Calculations on a Zn atom (with a share of the trapped electrons; neighbours O at 1.96 and 2.01 Å; nearest metal Zn at 2.45 Å; 1.54 Å from the defect) at an O vacancy holding one H (charge -1; as H on metal; the missing O was bonded to 1 Ga and 3 Zn; nearest metals Zn at 1.5 Å, Zn at 1.6 Å, Zn at 1.8 Å, Zn at 2.0 Å and Zn at 3.3 Å) in amorphous Ga-Zn oxide (Ga:Zn = 1:2) with DFT-r2SCAN (remark: not checked against measurements; a learned potential made the glass; metals trap two of the electrons, and in HSE06 such forms are almost never as stable as charge +1; without the cell's charged background, about 0.2 eV higher per unit of positive charge; with the core hole its sign may differ) yield an initial-state Zn 1s binding-energy shift (relative to its element's mean in the defect-free film) of 1.30 eV and an initial-state Zn 1s binding-energy shift (relative to the same atom without the defect) of 1.04 eV.
Calculations on a Zn atom (bonded to 4 O; 3.52 Å from the defect) at an O vacancy holding one H (charge +1; as H on metal; the missing O was bonded to 1 In and 2 Ga; nearest metals Ga at 1.7 Å, In at 2.2 Å, Ga at 2.5 Å, Zn at 3.0 Å and Ga at 3.5 Å) in amorphous InGaZnO$_{4}$ with a low mass density of 5.53 g cm⁻³ with DFT-r2SCAN (remark: not checked against measurements; a learned potential made the glass; without the cell's charged background, about 0.2 eV higher per unit of positive charge; with the core hole its sign may differ) yield an initial-state Zn 1s binding-energy shift (relative to its element's mean in the defect-free film) of -0.25 eV and an initial-state Zn 1s binding-energy shift (relative to the same atom without the defect) of 0.02 eV.
Calculations on a Zn atom (bonded to 4 O; 3.41 Å from the defect) at an O vacancy holding one H (charge -1; as H on metal; the missing O was bonded to 2 In and 1 Zn; nearest metals Zn at 1.8 Å, In at 2.1 Å, In at 2.3 Å, In at 3.3 Å and In at 3.4 Å) in amorphous In-Ga-Zn-O (In:Ga:Zn = 2:1:3) with DFT-r2SCAN (remark: not checked against measurements; a learned potential made the glass; metals trap two of the electrons, and in HSE06 such forms are almost never as stable as charge +1; includes a lasting rearrangement of the glass; without the cell's charged background, about 0.2 eV higher per unit of positive charge; with the core hole its sign may differ) yield an initial-state Zn 1s binding-energy shift (relative to its element's mean in the defect-free film) of 0.36 eV and an initial-state Zn 1s binding-energy shift (relative to the same atom without the defect) of 0.09 eV.
With DFT-r2SCAN, we obtain for a Zn atom (bonded to 4 O; 3.64 Å from the defect) at interstitial H (charge +1; as a hydroxyl; nearest metals Zn at 2.4 Å, Zn at 2.5 Å, Zn at 2.5 Å, Zn at 2.6 Å and Zn at 2.7 Å) in non-crystalline In-Zn oxide of metal composition In:Zn = 1:5 (remark: not checked against measurements; a learned potential made the glass; includes a lasting rearrangement of the glass; without the cell's charged background, about 0.2 eV higher per unit of positive charge; with the core hole its sign may differ) an initial-state Zn 1s binding-energy shift (relative to its element's mean in the defect-free film) of 0.05 eV and an initial-state Zn 1s binding-energy shift (relative to the same atom without the defect) of 0.25 eV.
Calculations on a Zn atom (bonded to 4 O; 2.55 Å from the defect) at an O vacancy holding two H (charge +2; as one H on metal and a hydroxyl; the missing O was bonded to 1 Ga and 2 Zn; nearest metals Ga at 1.8 Å, Zn at 1.9 Å, Zn at 2.9 Å, Ga at 3.3 Å and Zn at 3.4 Å) in amorphous In-Ga-Zn-O (In:Ga:Zn = 1:1:4) with DFT-r2SCAN (remark: not checked against measurements; a learned potential made the glass; without the cell's charged background, about 0.2 eV higher per unit of positive charge; with the core hole its sign may differ) yield an initial-state Zn 1s binding-energy shift (relative to its element's mean in the defect-free film) of -0.20 eV and an initial-state Zn 1s binding-energy shift (relative to the same atom without the defect) of 0.21 eV.
Calculations on a Zn atom (bonded to 4 O; 3.83 Å from the defect) at interstitial H (charge -1; as H on metal; nearest metals Ga at 1.6 Å, Ga at 2.4 Å, In at 2.4 Å, Zn at 2.5 Å and Zn at 3.2 Å) in amorphous In-Ga-Zn-O (In:Ga:Zn = 1:1:2) with DFT-r2SCAN (remark: not checked against measurements; a learned potential made the glass; usually not the lowest form at this charge; without the cell's charged background, about 0.2 eV higher per unit of positive charge; with the core hole its sign may differ) yield an initial-state Zn 1s binding-energy shift (relative to its element's mean in the defect-free film) of -0.03 eV and an initial-state Zn 1s binding-energy shift (relative to the same atom without the defect) of 0.27 eV.
Calculations on a Zn atom (bonded to 4 O; 2.80 Å from the defect) at interstitial H (charge -1; as H on metal; nearest metals In at 1.9 Å, In at 1.9 Å, Zn at 2.8 Å, Zn at 2.9 Å and In at 3.1 Å) in amorphous In-Zn oxide (In:Zn = 5:1) with DFT-r2SCAN (remark: not checked against measurements; a learned potential made the glass; usually not the lowest form at this charge; includes a lasting rearrangement of the glass; without the cell's charged background, about 0.2 eV higher per unit of positive charge; with the core hole its sign may differ) yield an initial-state Zn 1s binding-energy shift (relative to its element's mean in the defect-free film) of 0.04 eV and an initial-state Zn 1s binding-energy shift (relative to the same atom without the defect) of -0.14 eV.
With DFT-r2SCAN, we obtain for a Zn atom (bonded to 4 O; 3.86 Å from the defect) at interstitial H (charge -1; as H on metal; nearest metals Zn at 1.7 Å, Zn at 1.7 Å, Zn at 1.8 Å, In at 2.9 Å and Zn at 3.3 Å) in amorphous In-Ga-Zn-O (In:Ga:Zn = 5:1:6) (remark: not checked against measurements; a learned potential made the glass; usually not the lowest form at this charge; includes a lasting rearrangement of the glass; without the cell's charged background, about 0.2 eV higher per unit of positive charge; with the core hole its sign may differ) an initial-state Zn 1s binding-energy shift (relative to its element's mean in the defect-free film) of -0.05 eV and an initial-state Zn 1s binding-energy shift (relative to the same atom without the defect) of 0.01 eV.
Calculations on a Zn atom (bonded to 4 O; 3.97 Å from the defect) at an O vacancy holding one H (charge +1; as H on metal; the missing O was bonded to 1 Ga and 3 Zn; nearest metals Zn at 1.5 Å, Zn at 2.1 Å, Zn at 2.1 Å, Ga at 2.4 Å and Zn at 3.4 Å) in amorphous Ga-Zn oxide (Ga:Zn = 1:5) with DFT-r2SCAN (remark: not checked against measurements; a learned potential made the glass; without the cell's charged background, about 0.2 eV higher per unit of positive charge; with the core hole its sign may differ) yield an initial-state Zn 1s binding-energy shift (relative to its element's mean in the defect-free film) of -0.12 eV and an initial-state Zn 1s binding-energy shift (relative to the same atom without the defect) of -0.01 eV.
Calculations on a Zn atom (bonded to 3 O and 1 H; to 3 O without the defect; 1.65 Å from the defect) at interstitial H (charge -1; as H on metal; nearest metals Zn at 1.6 Å, Zn at 1.7 Å, In at 2.7 Å, Zn at 2.7 Å and In at 2.8 Å) in non-crystalline In-Zn oxide of metal composition In:Zn = 1:3 with DFT-r2SCAN (remark: not checked against measurements; a learned potential made the glass; usually not the lowest form at this charge; without the cell's charged background, about 0.2 eV higher per unit of positive charge; with the core hole its sign may differ) yield an initial-state Zn 1s binding-energy shift (relative to its element's mean in the defect-free film) of 0.69 eV and an initial-state Zn 1s binding-energy shift (relative to the same atom without the defect) of -0.51 eV.
With DFT-r2SCAN, we obtain for a Zn atom (bonded to 5 O; 3.49 Å from the defect) at interstitial H (charge -1; as H on metal; nearest metals In at 1.8 Å, Ga at 2.6 Å, Zn at 2.7 Å, Zn at 2.7 Å and In at 2.7 Å) in amorphous In-Ga-Zn-O (In:Ga:Zn = 2:1:1) (remark: not checked against measurements; a learned potential made the glass; usually not the lowest form at this charge; includes a lasting rearrangement of the glass; without the cell's charged background, about 0.2 eV higher per unit of positive charge; with the core hole its sign may differ) an initial-state Zn 1s binding-energy shift (relative to its element's mean in the defect-free film) of -0.03 eV and an initial-state Zn 1s binding-energy shift (relative to the same atom without the defect) of 0.04 eV.
Calculations on a Zn atom (bonded to 4 O; 3.56 Å from the defect) at an O vacancy (charge +2; the missing O was bonded to 2 Ga and 2 Zn; nearest metals Zn at 2.4 Å, Ga at 2.4 Å, Zn at 2.5 Å, Ga at 3.0 Å and Zn at 3.1 Å) in amorphous In-Ga-Zn oxide (In:Ga:Zn = 1:3:6) with DFT-r2SCAN (remark: not checked against measurements; a learned potential made the glass; without the cell's charged background, about 0.2 eV higher per unit of positive charge; with the core hole its sign may differ) yield an initial-state Zn 1s binding-energy shift (relative to its element's mean in the defect-free film) of -0.76 eV and an initial-state Zn 1s binding-energy shift (relative to the same atom without the defect) of 0.09 eV.
With DFT-r2SCAN, we obtain for a Zn atom (bonded to 3 O; to 4 O without the defect; 3.77 Å from the defect) at an O vacancy holding one H (charge -1; as H on metal; the missing O was bonded to 1 In, 1 Ga and 1 Zn; nearest metals Zn at 1.8 Å, In at 1.8 Å, In at 2.8 Å, In at 2.9 Å and Ga at 3.1 Å) in amorphous In-Ga-Zn oxide (In:Ga:Zn = 4:2:3) (remark: not checked against measurements; a learned potential made the glass; metals trap two of the electrons, and in HSE06 such forms are almost never as stable as charge +1; without the cell's charged background, about 0.2 eV higher per unit of positive charge; with the core hole its sign may differ) an initial-state Zn 1s binding-energy shift (relative to its element's mean in the defect-free film) of 0.71 eV and an initial-state Zn 1s binding-energy shift (relative to the same atom without the defect) of 0.36 eV.
With DFT-r2SCAN, we obtain for a Zn atom (bonded to 4 O; 3.41 Å from the defect) at an O vacancy (charge 0; the missing O was bonded to 3 Ga; nearest metals Ga at 1.6 Å, Ga at 1.6 Å, Ga at 2.4 Å, Ga at 3.2 Å and Zn at 3.4 Å) in amorphous In-Ga-Zn-O (In:Ga:Zn = 1:2:1) (remark: not checked against measurements; a learned potential made the glass; with the core hole its sign may differ) an initial-state Zn 1s binding-energy shift (relative to its element's mean in the defect-free film) of -0.01 eV and an initial-state Zn 1s binding-energy shift (relative to the same atom without the defect) of 0.00 eV.
Calculations on a Zn atom (bonded to 4 O and 1 H; to 4 O without the defect; 1.68 Å from the defect) at interstitial H (charge -1; as H on metal; nearest metals Ga at 1.7 Å, Zn at 1.7 Å, In at 3.0 Å, Ga at 3.0 Å and In at 3.2 Å) in amorphous In-Ga-Zn-O (In:Ga:Zn = 2:2:1) with DFT-r2SCAN (remark: not checked against measurements; a learned potential made the glass; usually not the lowest form at this charge; includes a lasting rearrangement of the glass; without the cell's charged background, about 0.2 eV higher per unit of positive charge; with the core hole its sign may differ) yield an initial-state Zn 1s binding-energy shift (relative to its element's mean in the defect-free film) of 0.13 eV and an initial-state Zn 1s binding-energy shift (relative to the same atom without the defect) of 0.10 eV.
With DFT-r2SCAN, we obtain for a Zn atom (bonded to 4 O; 3.81 Å from the defect) at an O vacancy holding two H (charge 0; as two H on metals; the missing O was bonded to 2 In and 1 Zn; nearest metals In at 2.0 Å, Zn at 2.3 Å, In at 2.4 Å, Ga at 2.8 Å and Ga at 3.4 Å) in amorphous In-Ga-Zn-O (In:Ga:Zn = 3:2:1) (remark: not checked against measurements; a learned potential made the glass; with the core hole its sign may differ) an initial-state Zn 1s binding-energy shift (relative to its element's mean in the defect-free film) of 0.11 eV and an initial-state Zn 1s binding-energy shift (relative to the same atom without the defect) of 0.45 eV.
With DFT-r2SCAN, we obtain for a Zn atom (bonded to 5 O; 3.92 Å from the defect) at an O vacancy holding two H (charge 0; as two H on metals; the missing O was bonded to 2 In, 1 Ga and 1 Zn; nearest metals In at 2.1 Å, In at 2.1 Å, Ga at 2.3 Å, Zn at 2.8 Å and Ga at 3.3 Å) in amorphous In-Ga-Zn-O (In:Ga:Zn = 3:1:2) (remark: not checked against measurements; a learned potential made the glass; includes a lasting rearrangement of the glass; with the core hole its sign may differ) an initial-state Zn 1s binding-energy shift (relative to its element's mean in the defect-free film) of -0.07 eV and an initial-state Zn 1s binding-energy shift (relative to the same atom without the defect) of 0.22 eV.
With DFT-r2SCAN, we obtain for a Zn atom (neighbours O at 1.91, 1.93, 2.06 and 2.11 Å; nearest metal Zn at 2.74 Å; 3.86 Å from the defect) at an O vacancy (charge +2; the missing O was bonded to 1 Ga and 2 Zn; nearest metals Ga at 1.9 Å, Zn at 2.9 Å, Ga at 2.9 Å, Zn at 3.0 Å and Zn at 3.1 Å) in non-crystalline Ga-Zn oxide of metal composition Ga:Zn = 2:1 (remark: not checked against measurements; a learned potential made the glass; without the cell's charged background, about 0.2 eV higher per unit of positive charge; with the core hole its sign may differ) an initial-state Zn 1s binding-energy shift (relative to its element's mean in the defect-free film) of 0.29 eV and an initial-state Zn 1s binding-energy shift (relative to the same atom without the defect) of 0.54 eV.
With DFT-r2SCAN, we obtain for a Zn atom (with a share of the trapped electrons; neighbours O at 1.99, 2.02 and 2.02 Å; nearest metal Ga at 2.62 Å; 1.97 Å from the defect) at an O vacancy holding one H (charge -1; as H on metal; the missing O was bonded to 1 Ga and 3 Zn; nearest metals Ga at 1.5 Å, Zn at 1.7 Å, Zn at 1.8 Å, Zn at 2.0 Å and Ga at 3.3 Å) in non-crystalline Ga-Zn oxide of metal composition Ga:Zn = 1:1 (remark: not checked against measurements; a learned potential made the glass; metals trap two of the electrons, and in HSE06 such forms are almost never as stable as charge +1; without the cell's charged background, about 0.2 eV higher per unit of positive charge; with the core hole its sign may differ) an initial-state Zn 1s binding-energy shift (relative to its element's mean in the defect-free film) of 0.98 eV and an initial-state Zn 1s binding-energy shift (relative to the same atom without the defect) of 0.60 eV.
Calculations on a Zn atom (bonded to 4 O; 3.35 Å from the defect) at interstitial H (charge -1; as a hydroxyl; nearest metals Ga at 2.5 Å, Zn at 2.5 Å, Ga at 2.6 Å, In at 3.0 Å and Zn at 3.4 Å) in amorphous In-Ga-Zn-O (In:Ga:Zn = 1:3:2) with DFT-r2SCAN (remark: not checked against measurements; a learned potential made the glass; metals trap two of the electrons, and in HSE06 such forms are almost never as stable as charge +1; without the cell's charged background, about 0.2 eV higher per unit of positive charge; with the core hole its sign may differ) yield an initial-state Zn 1s binding-energy shift (relative to its element's mean in the defect-free film) of 0.11 eV and an initial-state Zn 1s binding-energy shift (relative to the same atom without the defect) of 0.06 eV.